GaAs: GaAs with 3 As added, in charge state −1, structure f443df by PBEsol → E − E<sub>initial</sub> 0.00 eV
La2Ni2Cd (space group P4/mbm), (100) surface, no spin by r2SCAN+rVV10 → work function Φ 2.64 eV
TlZnBr<sub>3</sub> (space group P2<sub>1</sub>2<sub>1</sub>2<sub>1</sub>) by r2SCAN+rVV10 → density 5.39 g/cm^3, decomposition energy ΔE<sub>d</sub> (compound minus competing phases) 11 meV per atom, atomization energy per atom 2.69 eV per atom
YCuOSe (space group R-3m) by HSE06 → theoretical min. direct gap 2.20 eV [measured: YCuOSe (P4/nmm): optical gap 2.58 eV (polycrystal, bulk sample)]